[HSE06] Al5InSb6 (P31m): excess enthalpy over a mechanical mixture of P63mc InSb and P63mc AlSb = 1.909 meV atom⁻¹